r2SCAN+rVV10 predicts that InI$_2$Br (-111) (P1, triclinic) has a surface formation energy of 0.21 J/m^2. r2SCAN predicts that Ti$_2$PbBaO$_6$ (Amm2, orthorhombic) has a ΔH$_f$ of -2.97 eV/atom.